According to G0W0@ωB97X-D3(BJ)//ωB97X-D3(BJ), gaseous AlCl(AsH3) (name: (arsine)chloroaluminium) (remark: not checked against measurements) has an ionization energy of occupied level 8, counted from the highest, degenerate levels grouped of 24.2 eV. At the PBE0-D3(BJ)/SMD//B3LYP-D4 level, the aqueous cleavage of the Ge-N bond of Ge(OH)3-NHGeH3 (a cluster model of germanium oxynitride) by water (associative route in pure H₂O, 3 explicit waters in addition to the reactants) (remark: this method missed its lab check; the change with temperature is unreliable) shows a log10(k_Eyring/s⁻¹) per bond at 80 °C in pure water of 4.0 and a log10(k_Eyring/s⁻¹) per bond at 160 °C in pure water of 3.9. At the r2SCAN level, an O atom (of a hydroxyl; neighbours Zn at 2.03 Å (which has 5 O), Zn at 2.20 Å (4 O), In at 2.28 Å (5 O); H at 0.968 Å; 0.97 Å from the defect) at interstitial H (charge +1; as a hydroxyl; nearest metals Zn at 2.5 Å, Zn at 2.6 Å, In at 2.8 Å, In at 2.8 Å and In at 3.2 Å) in amorphous In-Ga-Zn oxide (In:Ga:Zn = 2:1:2) (remark: not checked against measurements; a learned potential made the glass; includes a lasting rearrangement of the glass; without the cell's charged background, about 0.2 eV higher per unit of positive charge; with the core hole its sign may differ) shows an initial-state ΔBE(O 1s) vs. the O mean in the defect-free film of 0.55 eV and an initial-state O 1s core-level shift (CLS) from the same atom's binding energy in the pristine structure of 0.73 eV. According to TASK, interstitial O atom in the vicinity of the a-HfO₂/a-In₃GaZn₂O₈ interface (depth 4.3 Å in a-In₃GaZn₂O₈ from interface 2, q = +2: 1 In and 2 O neighbours, q = -2: 3 In and 1 Zn neighbours) (remark: one site in one model; includes a wider rearrangement of the stack; not converged with the cell's size; the same calculation in HSE06 missed its lab check) has an effective correlation energy U for defect charge q = -1 of -0.53 eV. At the rev-vdW-DF2 level, the band of the Hf-N stretch of NH2 bonded to Hf and N (mixed with the symmetric Hf-N stretch of NH2 bonded to Hf and Si; one mode per cell) at the reacting site after the step N-HfCl3* + N2H4 → N-HfCl2(NHNH2)* + HCl (earlier: HfCl4 binds at N-H and loses Cl as HCl) on β-Si₃N₄(0001) (NH₂: 6.0 nm⁻², NH: 6.0 nm⁻²) (computational cell 1.5 nm² in area) (remark: the product may have lower forms) shows a bond length averaged over the stretching bonds of 2.304 angstrom. At the r2SCAN+rVV10 level, the etch reaction InF3(s) + 2 iPrOH(g) → InF(OiPr)2(g) + 2 HF(g) of bulk solid InF₃ (space group R-3c) shows an overall reaction energy per atom removed of 4.08 eV. At the r2SCAN+rVV10 level, the etch step (*O)3Si(OCH3) + H2O(g) → (*O)2Si(OCH3)(OH) + *OH (H2O breaking the Si-O back bond) on α-cristobalite SiO₂(101) surface with 4.9 OCH₃ groups per nm² (simulation box with 1.63 nm² in-plane area) (remark: charges from the smooth valence density) shows a combined Bader charge at the saddle point of the atoms originally in the gas phase of -0.07 e and an overall Bader (AIM) charge on the atoms of gas-phase origin with the products adsorbed on the surface of -0.11 e. At the r2SCAN on HSE06 geometries level, Re on Ga's site in wurtzite GaN (space group P63mc) (charge +1, spin 1/2, about Cs symmetry, nucleus: Ga with 4 N at 1.93 to 1.98 Å, 3.25 Å from the atom with the most spin, mean of 2 alike) (remark: the isotropic part lacks core polarization; in a test radical the isotropic part was over 25% off the all-electron value) shows an isotropic hf interaction constant a of ⁶⁹Ga of -6.76 MHz and a ⁶⁹Ga anisotropic hyperfine parameter b (A∥ = a + 2b) of -0.43 MHz. According to a mean-field microkinetic model on optB88-vdW//rev-vdW-DF2 (worse than guessing on published processes), tungsten thermal ALD on W(110), precursor WOCl₄, second reactant CH₃CH₂I, third reactant H₂ (doses: 10 Pa for 2 s then 100 Pa for 10 s then 100 Pa for 10 s, with 5 s purges) (remark: this model missed its lab check; no growth of W; that may be false, as this functional puts deposition too far uphill) has a net W atom uptake per ALD cycle at 200 °C of 0.00 atoms/nm² and a net W atom uptake per ALD cycle at 300 °C of 0.00 atoms/nm². According to r2SCAN+rVV10, one H2O molecule in Y₂Si₂O₇ with an amorphous structure (at rest in the lowest-energy site of one cell, centered 2.35 Å from the nearest atom of the pristine glass, shortest contact H–O 1.63 Å) (remark: a learned potential made the glass; for the intact gas, which may also react with the glass) has a 7th largest harmonic wavenumber of the guest species with the host immobilized of 350 cm-1, a 8th largest harmonic wavenumber of the guest species with the host immobilized of 280 cm-1 and a 9th largest harmonic wavenumber of the guest species with the host immobilized of 260 cm-1. At the RPBE//rev-vdW-DF2 level, the decomposition of HCOOH* to COOH* + H* on the (321) surface of molybdenum precovered with ethylbenzene at 1.2 molecules per square nanometer (1.67 nm² cell, PhEt: ethylbenzene) shows an activation energy from the adsorbed reactant of 0.47 eV and a reverse barrier height, Eb,rev, from products at infinite separation on the surface of 1.09 eV. At the r2SCAN+rVV10//rev-vdW-DF2 level, the surface reaction CH₂CC(O)O_ads → CHCC(O)O_ads + H_ads on single-crystal Ir(100) (remark: not checked against measurements) shows a ΔE_rxn (species adsorbed separately) of -0.21 eV.